Relaxed structures from a DFT study of N on O's site in a stack of monoclinic HfO2(001) between TiN(111) electrodes

They can include metastable forms and reference structures, such as a clean host or a free molecule. Learned potentials proposed many of the starting structures, and made any amorphous part.

A periodic cell (Hf72N61O143Ti80, net moment 0.4 μB), relaxed in r2SCAN:
356
Lattice="15.3412 0 0 0 10.3626 0 -0.6477 1.15 25.4566" pbc="T T T"
Ti 6.422 5.373 0.003
Ti 4.853 7.967 0.018
Ti 9.406 0.088 0.134
Ti 0.282 0.217 0.081
Ti 6.441 0.167 0.081
Ti 1.738 2.719 0.109
Ti 4.872 2.704 0.061
Ti 7.947 2.78 0.09
Ti 9.41 5.333 0.113
Ti 0.24 5.405 0.099
Ti 1.74 7.938 0.121
Ti 7.892 7.949 0.066
N 1.849 1.001 1.14
N 11.027 1.018 1.131
N 14.072 1.051 1.132
N 3.336 3.597 1.136
N 6.393 3.631 1.138
N 12.545 3.649 1.121
N 1.83 6.183 1.115
N 4.848 6.193 1.125
N 11.019 6.2 1.103
N 14.033 6.239 1.132
N 0.226 8.805 1.143
N 12.526 8.826 1.102
N 4.849 1.007 1.154
N 7.931 1.032 1.224
N 0.255 3.619 1.154
N 9.485 3.597 1.17
N 7.923 6.206 1.176
N 9.468 8.748 1.182
N 3.323 8.774 1.161
N 6.403 8.774 1.175
Ti 3.33 1.843 2.335
Ti 12.554 1.881 2.286
Ti 1.822 4.487 2.332
Ti 4.857 4.462 2.3
Ti 11.027 4.481 2.313
Ti 14.049 4.48 2.307
Ti 3.326 7.029 2.312
Ti 9.466 7.08 2.347
Ti 12.534 7.053 2.27
Ti 4.863 9.648 2.337
Ti 1.812 9.657 2.338
Ti 11.016 9.661 2.34
Ti 14.049 9.658 2.299
Ti 0.27 1.882 2.382
Ti 6.417 1.895 2.377
Ti 9.451 1.907 2.372
Ti 7.913 4.479 2.367
Ti 6.407 7.042 2.362
Ti 0.247 7.077 2.364
Ti 7.935 9.642 2.392
N 12.531 0.173 3.56
N 1.796 2.73 3.595
N 4.857 2.74 3.582
N 7.94 2.756 3.615
N 11.015 2.76 3.58
N 14.059 2.757 3.563
N 0.259 5.329 3.578
N 3.326 5.329 3.578
N 6.392 5.332 3.586
N 9.478 5.335 3.599
N 12.532 5.357 3.557
N 1.793 7.909 3.592
N 4.861 7.913 3.58
N 7.938 7.918 3.611
N 11.009 7.934 3.581
N 14.05 7.94 3.558
N 0.257 10.507 3.581
N 3.324 10.506 3.588
N 6.395 10.514 3.597
N 9.484 10.518 3.607
Ti 1.781 0.991 4.849
Ti 4.855 0.992 4.823
Ti 7.93 1.032 4.83
Ti 11.007 1.048 4.848
Ti 14.07 1.032 4.805
Ti 0.265 3.624 4.803
Ti 3.317 3.587 4.808
Ti 6.402 3.602 4.824
Ti 12.531 3.61 4.821
Ti 1.778 6.174 4.839
Ti 4.847 6.17 4.809
Ti 7.934 6.217 4.832
Ti 11.002 6.227 4.845
Ti 14.075 6.216 4.8
Ti 0.265 8.804 4.799
Ti 3.315 8.765 4.819
Ti 6.4 8.783 4.832
Ti 12.535 8.79 4.819
Ti 9.465 3.615 4.862
Ti 9.464 8.793 4.869
N 0.262 1.846 6.021
N 3.33 1.851 6.025
N 6.396 1.858 6.014
N 9.487 1.886 6.02
N 12.501 1.929 6.038
N 1.804 4.431 6.024
N 4.846 4.488 5.997
N 7.918 4.465 6.048
N 11.011 4.488 6.031
N 14.079 4.471 5.995
N 0.261 7.028 6.019
N 3.33 7.032 6.023
N 6.391 7.037 6.012
N 9.49 7.066 6.023
N 12.503 7.109 6.035
N 1.803 9.611 6.028
N 4.842 9.667 5.999
N 11.011 9.669 6.03
N 14.079 9.651 5.996
N 7.92 9.644 6.051
Ti 1.786 2.71 7.138
Ti 14.086 2.709 7.09
Ti 4.899 2.774 7.067
Ti 0.253 5.244 7.149
Ti 6.405 5.29 7.127
Ti 9.456 5.37 7.127
Ti 12.615 5.363 7.067
Ti 1.783 7.888 7.137
Ti 14.086 7.891 7.091
Ti 4.901 7.952 7.067
Ti 6.402 10.47 7.122
Ti 12.614 10.544 7.069
Ti 9.456 10.553 7.129
Ti 7.927 2.69 7.192
Ti 3.343 5.297 7.177
Ti 7.928 7.864 7.19
Ti 0.25 10.424 7.153
Ti 3.343 10.478 7.181
Ti 11.007 2.832 7.267
Ti 11.007 8.014 7.269
O 13.966 1.067 8.423
O 3.349 3.43 8.39
O 13.966 6.247 8.42
O 3.349 8.609 8.388
O 7.93 0.881 8.544
O 0.427 3.513 8.549
O 6.277 3.54 8.452
O 7.926 6.064 8.543
O 6.28 8.721 8.451
O 0.424 8.695 8.55
O 11.207 2.869 9.291
O 11.209 8.044 9.29
Hf 4.231 1.767 9.645
Hf 4.231 6.947 9.646
Hf 9.513 1.883 9.688
Hf 9.517 7.055 9.689
Hf 2.155 4.505 9.819
Hf 2.157 9.685 9.818
Hf 15.001 2.065 9.883
Hf 12.233 4.475 9.882
Hf 14.996 7.244 9.882
Hf 12.23 9.656 9.888
Hf 7.285 4.519 9.956
Hf 7.28 9.7 9.953
O 5.595 0.492 10.312
O 5.594 5.668 10.309
O 10.607 5.519 10.378
O 10.624 10.733 10.39
O 0.564 5.574 10.454
O 0.567 10.753 10.452
O 13.775 3.408 10.824
O 13.776 8.588 10.835
O 8.74 3.338 10.95
O 8.738 8.52 10.931
O 3.538 3.307 10.972
O 3.538 8.488 10.972
O 3.157 0.706 11.176
O 8.28 0.772 11.234
O 13.499 0.837 11.192
O 3.157 5.887 11.177
O 8.277 5.954 11.232
O 13.489 6.02 11.185
O 0.993 3.192 11.371
O 0.991 8.375 11.377
O 6.306 3.547 11.592
O 6.304 8.73 11.592
O 11.485 8.869 11.835
O 11.494 3.683 11.876
Hf 4.727 4.776 12.141
Hf 14.901 4.777 12.143
Hf 4.725 9.957 12.141
Hf 14.913 9.96 12.144
Hf 9.838 4.821 12.233
Hf 9.828 9.998 12.222
Hf 2.427 2.2 12.555
Hf 7.572 2.235 12.59
Hf 12.676 2.224 12.576
Hf 2.428 7.38 12.556
Hf 7.569 7.414 12.587
Hf 12.668 7.42 12.561
O 5.953 1.003 12.941
O 11.021 1.089 12.941
O 5.944 6.19 12.939
O 10.99 6.332 12.881
O 0.883 0.892 12.994
O 0.886 6.066 12.994
O 4.021 3.318 13.52
O 14.283 3.261 13.47
O 4.017 8.501 13.521
O 14.279 8.457 13.493
O 9.142 3.32 13.576
O 9.097 8.535 13.555
O 3.577 0.68 13.778
O 8.675 0.694 13.828
O 13.821 5.811 13.792
O 3.574 5.861 13.782
O 8.664 5.864 13.816
O 13.815 10.982 13.805
O 1.61 3.028 14.276
O 6.743 3.008 14.348
O 1.606 8.207 14.276
O 6.734 8.18 14.359
O 11.991 2.821 14.504
O 11.953 8.092 14.454
Hf -0.009 1.764 14.771
Hf 5.131 1.774 14.767
Hf 10.254 1.77 14.813
Hf -0.002 6.924 14.765
Hf 10.271 6.92 14.819
Hf 5.124 6.953 14.772
Hf 2.89 4.376 15.179
Hf 8.028 4.385 15.217
Hf 13.078 4.387 15.235
Hf 8.022 9.549 15.211
Hf 13.134 9.532 15.215
Hf 2.884 9.56 15.179
N 11.408 5.453 15.513
O 11.431 10.631 15.525
O 6.348 5.548 15.563
O 1.275 5.58 15.582
O 6.367 10.739 15.567
O 1.263 10.758 15.578
O 4.449 3.254 16.137
O 4.444 8.437 16.14
O 9.563 3.233 16.189
O 14.729 3.235 16.172
O 9.584 8.433 16.2
O 14.709 8.428 16.154
O 3.997 5.9 16.426
O 14.251 5.917 16.438
O 3.999 11.081 16.407
O 9.109 11.075 16.421
O 14.234 11.083 16.43
O 9.024 5.905 16.454
O 2.108 3.621 16.993
O 7.188 3.592 16.999
O 2.1 8.797 16.999
O 7.202 8.778 17.013
O 12.401 8.875 17.123
O 12.419 3.695 17.165
Hf 0.454 4.8 17.401
Hf 5.564 4.79 17.395
Hf 10.712 4.828 17.359
Hf 0.454 9.983 17.405
Hf 5.561 9.966 17.389
Hf 10.675 9.961 17.4
Hf 3.324 2.204 17.804
Hf 8.456 2.21 17.814
Hf 13.601 2.204 17.835
Hf 3.32 7.381 17.82
Hf 8.458 7.383 17.838
Hf 13.582 7.388 17.851
O 11.87 1.105 18.11
O 1.672 1.044 18.175
O 6.817 0.978 18.223
O 1.678 6.214 18.199
O 6.803 6.179 18.23
O 11.875 6.314 18.16
O -0.19 3.327 18.792
O 4.884 3.313 18.765
O 10.002 3.29 18.791
O -0.197 8.507 18.806
O 4.885 8.493 18.77
O 10.016 8.497 18.818
O 9.544 5.852 19.048
O 4.439 11.036 19.029
O 9.527 11.001 19.006
O 14.675 5.848 19.063
O 4.439 5.857 19.069
O 14.678 11.015 19.065
O 2.54 2.944 19.642
O 7.614 2.982 19.604
O 2.532 8.12 19.66
O 7.633 8.149 19.66
O 12.883 2.806 19.78
O 12.857 8.027 19.799
Hf 11.146 1.726 19.979
Hf 6.016 1.756 20.009
Hf 6.029 6.929 20.036
Hf 11.135 6.921 20.03
Hf 0.883 1.782 20.052
Hf 0.872 6.963 20.066
Hf 8.915 4.348 20.412
Hf 3.726 4.378 20.424
Hf 14.019 4.371 20.448
Hf 3.732 9.563 20.407
Hf 8.884 9.578 20.435
Hf 14.024 9.559 20.48
O 12.318 5.456 20.701
O 12.316 10.61 20.726
O 2.103 5.56 20.823
O 2.111 10.732 20.79
O 7.287 5.578 20.945
O 7.251 10.761 20.965
O 10.553 3.294 21.329
O 0.206 3.228 21.429
O 5.292 3.225 21.376
O 5.315 8.42 21.375
O 10.46 8.462 21.416
O 0.188 8.399 21.487
O 4.874 11.054 21.642
O 9.946 11.07 21.55
O 4.915 5.835 21.72
O -0.267 5.862 21.711
O 9.946 5.875 21.663
O -0.264 11.046 21.695
O 8.1 3.457 22.159
O 2.934 3.66 22.242
O 8.001 8.701 22.296
O 2.988 8.873 22.268
O 13.275 3.849 22.4
O 13.28 9.072 22.535
Hf 6.444 4.585 22.598
Hf 6.331 9.852 22.639
Hf 1.276 4.757 22.708
Hf 11.525 4.778 22.679
Hf 1.318 9.946 22.73
Hf 11.454 9.941 22.695
Hf 14.048 2.042 22.856
Hf 4.032 2.141 22.939
Hf 9.668 2.298 22.932
Hf 4.106 7.324 22.928
Hf 14.074 7.257 22.911
Hf 9.409 7.451 22.936
O 12.115 1.478 23.118
O 12.164 6.621 23.181
O 2.258 1.258 23.335
O 2.478 6.277 23.329
O 5.656 3.123 24.073
O 5.713 8.308 24.093
O -0.124 3.059 24.201
O 7.33 5.619 24.159
O 7.242 10.785 24.236
O 10.117 10.932 24.234
O 4.507 10.81 24.255
O 8.716 2.963 24.542
Ti 11.928 1.308 25.253
Ti 2.652 6.417 25.336
Ti 11.917 6.5 25.274
Ti 2.68 1.198 25.354
Ti 10.377 3.9 25.423
Ti 13.458 3.925 25.446
Ti 10.337 9.111 25.413
Ti 13.43 9.132 25.397

A periodic cell (Hf72N61O143Ti80, net moment 0.7 μB), relaxed in HSE06:
356
Lattice="15.3412 0 0 0 10.3626 0 -0.6477 1.15 25.4566" pbc="T T T"
Ti 14.084 2.777 0.048
Ti 6.42 5.38 0.047
Ti 4.822 7.984 0.043
Ti 14.067 7.983 0.005
Ti 0.265 0.224 0.129
Ti 6.43 0.171 0.119
Ti 1.712 2.718 0.133
Ti 4.853 2.703 0.106
Ti 7.941 2.768 0.118
Ti 9.394 5.338 0.143
Ti 0.222 5.411 0.117
Ti 7.86 7.963 0.106
Ti 9.399 0.104 0.169
Ti 1.728 7.941 0.155
N 11.017 1.024 1.146
N 1.815 6.19 1.146
N 4.835 6.195 1.149
N 11.006 6.198 1.118
N 12.515 8.832 1.138
N 1.84 1.011 1.167
N 4.827 1.016 1.186
N 7.915 1.024 1.247
N 14.06 1.05 1.169
N 0.247 3.617 1.185
N 3.317 3.591 1.152
N 6.387 3.636 1.158
N 9.481 3.601 1.187
N 12.531 3.658 1.156
N 7.913 6.212 1.195
N 14.016 6.242 1.171
N 0.211 8.802 1.181
N 3.304 8.781 1.185
N 6.386 8.771 1.202
N 9.453 8.757 1.197
Ti 12.541 1.883 2.285
Ti 1.826 4.488 2.315
Ti 4.822 4.457 2.301
Ti 11.022 4.481 2.325
Ti 14.038 4.487 2.325
Ti 3.317 7.038 2.317
Ti 9.443 7.078 2.332
Ti 12.503 7.054 2.265
Ti 4.845 9.648 2.323
Ti 1.796 9.654 2.332
Ti 11.01 9.662 2.344
Ti 14.035 9.665 2.324
Ti 3.298 1.84 2.351
Ti 0.263 1.878 2.404
Ti 6.425 1.9 2.387
Ti 9.426 1.913 2.353
Ti 7.887 4.494 2.381
Ti 6.403 7.038 2.363
Ti 0.228 7.08 2.393
Ti 7.921 9.657 2.41
N 9.472 0.163 3.608
N 12.514 0.178 3.565
N 1.784 2.736 3.605
N 4.842 2.741 3.584
N 7.925 2.762 3.619
N 11.006 2.764 3.579
N 14.04 2.765 3.571
N 0.248 5.33 3.575
N 3.311 5.33 3.583
N 6.376 5.338 3.587
N 9.463 5.341 3.599
N 12.515 5.363 3.56
N 1.778 7.914 3.6
N 4.843 7.911 3.583
N 7.925 7.921 3.611
N 10.999 7.936 3.577
N 14.034 7.946 3.566
N 0.242 10.508 3.588
N 3.307 10.509 3.596
N 6.377 10.522 3.601
Ti 4.869 0.966 4.819
Ti 7.929 1.065 4.835
Ti 10.989 1.056 4.838
Ti 14.034 1.056 4.828
Ti 3.296 3.585 4.823
Ti 6.361 3.614 4.833
Ti 12.537 3.597 4.829
Ti 0.268 3.658 4.788
Ti 1.753 6.139 4.834
Ti 4.857 6.143 4.8
Ti 10.989 6.234 4.837
Ti 14.04 6.237 4.816
Ti 7.938 6.254 4.842
Ti 0.269 8.839 4.799
Ti 3.291 8.765 4.827
Ti 6.36 8.794 4.832
Ti 12.546 8.776 4.824
Ti 1.749 0.957 4.852
Ti 9.44 3.606 4.853
Ti 9.444 8.783 4.865
N 0.253 1.846 6.013
N 3.32 1.853 6.021
N 6.378 1.86 5.998
N 9.495 1.895 5.988
N 12.464 1.936 6.025
N 1.8 4.436 6.004
N 4.808 4.491 5.977
N 7.896 4.468 6.027
N 10.999 4.498 6.005
N 14.071 4.475 5.974
N 0.254 7.027 6.009
N 3.321 7.036 6.015
N 6.374 7.038 5.994
N 9.504 7.074 5.993
N 12.468 7.113 6.022
N 1.803 9.616 6.011
N 7.899 9.646 6.029
N 4.802 9.667 5.978
N 10.999 9.679 6.003
N 14.069 9.654 5.978
Ti 4.916 2.8 7.05
Ti 12.628 5.379 7.045
Ti 4.922 7.976 7.047
Ti 12.624 10.56 7.049
Ti 1.749 2.744 7.104
Ti 14.066 2.704 7.071
Ti 0.251 5.204 7.123
Ti 3.33 5.3 7.138
Ti 6.374 5.266 7.097
Ti 9.435 5.394 7.087
Ti 7.932 7.838 7.147
Ti 1.749 7.919 7.104
Ti 14.062 7.882 7.07
Ti 0.248 10.382 7.127
Ti 6.372 10.448 7.093
Ti 3.331 10.48 7.141
Ti 9.434 10.579 7.088
Ti 7.931 2.662 7.151
Ti 10.993 2.845 7.225
Ti 10.993 8.027 7.225
O 13.956 1.08 8.398
O 3.326 3.402 8.369
O 6.274 3.543 8.428
O 13.96 6.261 8.395
O 3.329 8.582 8.365
O 6.276 8.724 8.425
O 7.926 0.88 8.525
O 0.411 3.514 8.533
O 7.921 6.062 8.521
O 0.41 8.695 8.536
O 11.201 2.876 9.239
O 11.201 8.053 9.236
Hf 4.241 1.752 9.623
Hf 4.239 6.931 9.622
Hf 9.531 1.867 9.656
Hf 9.533 7.04 9.654
Hf 2.172 4.497 9.804
Hf 2.174 9.678 9.803
Hf 15.01 2.05 9.861
Hf 7.293 4.515 9.925
Hf 12.234 4.453 9.865
Hf 15.005 7.23 9.861
Hf 12.229 9.635 9.871
Hf 7.291 9.695 9.921
O 5.609 0.489 10.301
O 5.607 5.667 10.299
O 10.652 5.548 10.393
O 0.588 5.573 10.446
O 0.591 10.753 10.445
O 10.67 10.762 10.407
O 13.789 3.406 10.805
O 13.788 8.586 10.817
O 8.745 3.327 10.916
O 8.744 8.508 10.898
O 3.552 3.293 10.955
O 3.55 8.474 10.954
O 3.178 0.694 11.165
O 8.303 0.758 11.213
O 13.533 0.837 11.184
O 3.177 5.875 11.166
O 8.3 5.94 11.21
O 13.523 6.02 11.174
O 1.01 3.187 11.351
O 1.006 8.371 11.359
O 6.323 3.545 11.571
O 6.322 8.728 11.57
O 11.488 3.642 11.825
O 11.478 8.827 11.787
Hf 4.746 4.766 12.128
Hf 14.921 4.768 12.13
Hf 4.745 9.947 12.127
Hf 14.934 9.951 12.131
Hf 9.854 4.811 12.213
Hf 9.845 9.987 12.204
Hf 2.439 2.188 12.546
Hf 2.439 7.368 12.547
Hf 7.582 2.226 12.572
Hf 12.685 2.211 12.566
Hf 7.58 7.405 12.568
Hf 12.679 7.408 12.554
O 5.967 0.997 12.935
O 5.958 6.182 12.933
O 11.024 6.291 12.899
O 0.899 0.886 12.992
O 11.053 1.05 12.958
O 0.901 6.061 12.991
O 4.028 3.314 13.508
O 14.29 3.252 13.454
O 4.022 8.497 13.509
O 9.1 8.529 13.534
O 14.283 8.451 13.48
O 9.148 3.313 13.555
O 3.598 0.677 13.773
O 8.695 0.689 13.815
O 13.843 5.806 13.787
O 3.594 5.857 13.776
O 8.685 5.858 13.803
O 13.837 10.979 13.802
O 1.622 3.027 14.26
O 6.756 3.006 14.327
O 1.619 8.206 14.261
O 6.745 8.179 14.338
O 11.948 8.117 14.419
O 11.984 2.846 14.467
Hf 0.007 1.764 14.765
Hf 5.147 1.775 14.76
Hf 10.266 1.768 14.802
Hf 0.014 6.923 14.759
Hf 10.286 6.918 14.811
Hf 5.139 6.954 14.764
Hf 2.9 4.375 15.176
Hf 8.036 4.385 15.21
Hf 13.086 4.386 15.234
Hf 8.028 9.547 15.202
Hf 13.141 9.532 15.212
Hf 2.894 9.559 15.176
N 11.433 5.477 15.533
O 11.455 10.654 15.544
O 6.36 5.549 15.565
O 1.292 5.582 15.586
O 6.379 10.739 15.569
O 1.28 10.762 15.584
O 4.456 3.252 16.133
O 4.451 8.435 16.135
O 14.712 8.428 16.146
O 9.564 3.232 16.179
O 14.733 3.234 16.166
O 9.585 8.433 16.189
O 4.015 5.898 16.427
O 14.275 5.914 16.44
O 4.019 11.079 16.411
O 9.124 11.074 16.417
O 14.254 11.08 16.433
O 9.039 5.902 16.451
O 2.117 3.613 16.982
O 7.194 3.588 16.988
O 2.109 8.79 16.988
O 7.209 8.773 17.002
O 12.412 3.666 17.134
O 12.397 8.854 17.096
Hf 0.472 4.799 17.403
Hf 5.577 4.787 17.394
Hf 10.724 4.826 17.356
Hf 0.471 9.984 17.407
Hf 5.575 9.964 17.39
Hf 10.687 9.962 17.395
Hf 3.332 2.202 17.811
Hf 8.46 2.209 17.816
Hf 13.609 2.204 17.838
Hf 3.329 7.381 17.825
Hf 8.463 7.38 17.837
Hf 13.59 7.387 17.852
O 11.893 1.083 18.133
O 1.69 1.036 18.194
O 6.825 0.978 18.233
O 1.695 6.209 18.213
O 6.813 6.175 18.24
O 11.902 6.285 18.187
O -0.186 3.33 18.793
O 4.888 3.316 18.77
O 9.998 3.292 18.792
O -0.194 8.509 18.802
O 4.888 8.497 18.775
O 10.015 8.498 18.811
O 4.456 11.04 19.047
O 9.546 11.004 19.009
O 4.455 5.86 19.08
O 9.56 5.854 19.053
O 14.695 5.855 19.074
O 14.697 11.025 19.076
O 2.543 2.957 19.637
O 7.62 2.985 19.604
O 2.537 8.135 19.654
O 7.641 8.152 19.655
O 12.873 2.843 19.752
O 12.852 8.058 19.77
Hf 11.156 1.736 19.984
Hf 6.028 1.759 20.021
Hf 6.042 6.931 20.042
Hf 11.151 6.924 20.033
Hf 0.894 1.789 20.065
Hf 0.881 6.975 20.071
Hf 3.731 4.382 20.435
Hf 8.92 4.355 20.423
Hf 3.735 9.57 20.425
Hf 8.901 9.578 20.435
Hf 14.025 4.377 20.46
Hf 14.023 9.568 20.491
O 12.349 5.496 20.747
O 2.117 5.577 20.844
O 2.122 10.745 20.819
O 12.34 10.656 20.758
O 7.29 5.577 20.963
O 7.265 10.756 20.97
O 10.55 3.297 21.339
O 0.209 3.239 21.437
O 5.29 3.224 21.391
O 5.319 8.418 21.39
O 10.473 8.468 21.411
O 0.188 8.408 21.486
O 9.958 11.072 21.563
O 4.926 5.837 21.744
O -0.257 5.871 21.737
O 9.962 5.88 21.672
O -0.256 11.053 21.722
O 4.896 11.05 21.681
O 8.101 3.458 22.164
O 2.931 3.653 22.238
O 8.027 8.689 22.288
O 2.989 8.867 22.272
O 13.264 3.82 22.377
O 13.266 9.05 22.49
Hf 6.448 4.577 22.61
Hf 6.368 9.837 22.636
Hf 1.296 4.775 22.712
Hf 11.539 4.78 22.706
Hf 11.461 9.946 22.713
Hf 1.325 9.947 22.751
Hf 14.04 2.039 22.895
Hf 14.07 7.268 22.941
Hf 4.022 2.142 22.973
Hf 9.67 2.305 22.953
Hf 4.114 7.334 22.954
Hf 9.448 7.461 22.954
O 12.111 1.469 23.163
O 12.154 6.628 23.217
O 2.255 1.255 23.362
O 2.492 6.28 23.354
O 5.634 3.135 24.098
O 5.702 8.327 24.114
O -0.152 3.054 24.245
O 7.28 5.599 24.203
O 4.472 10.841 24.325
O 7.215 10.772 24.263
O 10.099 10.953 24.263
O 8.698 2.963 24.556
Ti 11.923 1.304 25.286
Ti 2.638 6.423 25.349
Ti 11.92 6.495 25.304
Ti 2.65 1.199 25.383
Ti 10.38 3.901 25.433
Ti 10.332 9.126 25.427
